Simulation summary

Compound  Symmetry  Method  Cell volume per atom [Å³/atom]
NbLiCu$_4$  F-43m  MS1  12.9